According to RPBE//r2SCAN+rVV10, the removal of one surface atom as SiH4(g) on H/Si(100), coverage 3.4 H nm⁻², adsorbed on the clean p(2×2) buckled-dimer reconstruction (1.18 nm² cell) (remark: not checked against measurements; an upper bound) has a ΔE_rem (minimum over sites found, any ligands supplied by the surface) of 4.79 eV.